DFT results

## a-InGaZnO<sub>4</sub> (cooling rate 3 K/ps), O atom (bonded to 1 Ga and 2 Zn at 1.83 to 2.02 Å), defect-free, quenched sample 7
HSE06 on r2SCAN geometries results
remark: such values missed their lab check; a learned potential made the glass
quadrupole coupling C_Q of ¹⁷O: 3.80 MHz